DFT results

| Compound | Case | Theory | Remark | Result |
|---|---|---|---|---|
| Hf-site-substituted SrHfO3 in the perovskite structure (6 Sn per 8 f.u.) | stress-free P-1 structure, one SQS configuration | DD-PBE0 on r2SCAN+rVV10 geometries | not checked against measurements | calculated band gap 4.88 eV |
| P21/c monoclinic phase of Hf0.5Zr0.5O2 with Zn dopants on 6.25% of cation sites and W co-dopants on 6.25% | fully relaxed Hf14Zr14Zn2W2O64 supercell, one special quasi-random structure | HSE06 | not checked against measurements | calculated band gap (counting any defect levels) 4.06 eV |
| Ca/Sn co-substituted wurtzite GaN with cation-site fractions of 16.7% Ca and 16.7% Sn | fully relaxed, one Ga32Ca8Sn8N48 SQS, uniform switching through the layered hexagonal (P6_3/mmc) structure | HSE06 on r2SCAN+rVV10 geometries | - | calculated band gap (at the transition state) 1.56 eV |
| Ca,W-codoped polar orthorhombic ZrO2 (Pca2₁) with 3.12% Ca and 3.12% W on the cation sites | fully relaxed at zero stress, one Zr30CaWO64 special quasirandom structure, uniform switching path that exchanges the polar and spacer layers | HSE06 on r2SCAN+rVV10 geometries | - | calculated band gap (at the transition state) 4.20 eV |
| perovskite cell of 8 BaTiO3 units with co-substitution of 1 Ti by Ta and 1 O by N | lowest in energy of the arrangements tried, relaxed to σij = 0, Cm space group | DD-PBE0 on r2SCAN+rVV10 geometries | not checked against measurements | calculated band gap 3.17 eV |
| Mg/Ge co-substituted wurtzite GaN with cation-site fractions of 12.5% Mg and 12.5% Ge | fully relaxed Ga36Mg6Ge6N48 supercell, one special quasi-random structure | HSE06 on r2SCAN+rVV10 geometries | this method missed its lab check | calculated band gap (counting any defect levels) 2.59 eV |
| Al-doped antipolar orthorhombic Pbca HfO2 with 12.5% Al on the cation sites and 3.12% charge-compensating O vacancies on the O sites | coherent with the (001) plane of the polar phase at +2% biaxial strain, in its own most stable orientation, one SQS supercell (Hf28Al4O62) | HSE06 on r2SCAN+rVV10 geometries | not checked against measurements | calculated band gap (counting any defect levels) 5.44 eV |
| Ga-doped antipolar orthorhombic Pbca ZrO2 with 6.25% Ga on the cation sites and 1.56% charge-compensating O vacancies on the O sites | coherent with the (111) plane of the polar phase at 0% biaxial strain, in its own most stable orientation, one SQS supercell (Zr30Ga2O63) | PBEsol | not checked against measurements | calculated band gap (counting any defect levels) 3.58 eV |
| tetragonal P42/nmc ZrO2 with Sc substituting 6.25% of the cation sites and Cl substituting 3.12% of the anion sites | fully relaxed Zr30Sc2O62Cl2 supercell, one special quasi-random structure | HSE06 | not checked against measurements; the tetragonal cell is distorted, and is tetragonal only on average | calculated band gap (counting any defect levels) 5.26 eV |
| Ca/Zr co-substituted wurtzite AlN with cation-site fractions of 8.33% Ca and 8.33% Zr | (0001)-oriented film at +1% epitaxial strain, biaxial, one Al40Ca4Zr4N48 special quasirandom structure, uniform switching through the hexagonal layered (h-BN-type) phase | HSE06 on r2SCAN+rVV10 geometries | - | calculated band gap (at the transition state) 2.61 eV |
| rutile TiO2 with 1 Ti replaced by B and 1 O by F in a supercell of 16 formula units | lowest-energy configuration found, zero stress, space group P1 | LDA | not checked against measurements; the rutile cell can't hold a distortion that may lower it | calculated band gap 1.97 eV |
| sphalerite-structure GaN:Cr (8.33 at.% of cations) | fully relaxed Ga44Cr4N48 supercell, one special quasi-random structure | HSE06 on r2SCAN+rVV10 geometries | this method missed its lab check | calculated band gap (counting any defect levels) 1.46 eV |
| Zn/Hf co-substituted Al0.75Sc0.25N in the layered hexagonal phase, kept flat, with cation-site fractions of 8.33% and 8.33%, respectively | fully relaxed Al28Sc12Hf4Zn4N48 supercell, one special quasi-random structure | HSE06 on r2SCAN+rVV10 geometries | this method missed its lab check | calculated band gap (counting any defect levels) 2.58 eV |
| rutile TiO2 with 1 Lu for Ti and 1 F for O in 16 formula units | lowest arrangement found, stress-free, space group Cm | r2SCAN+rVV10 | not checked against measurements; the rutile cell can't hold a distortion that may lower it; 4f levels left out | calculated band gap 2.30 eV |
| polar orthorhombic (Pca21) Hf0.5Zr0.5O2 with Ga on 12.5% of the cation sites and compensating vacancies on 3.12% of the O sites | (111) epitaxial film, 0% biaxial strain, alloy modeled by one Hf14Zr14Ga4O62 SQS, polarization reversal of 32 formula units along the lowest path found without constraints | HSE06 on r2SCAN+rVV10 geometries | - | calculated band gap (at the transition state) 5.09 eV |
| wurtzite ZnS with Ca on 25% of the cation sites | stress-free, one quasi-random Zn36Ca12S48 cell | HSE06 on r2SCAN+rVV10 geometries | this method missed its lab check | calculated band gap (counting any defect levels) 3.45 eV |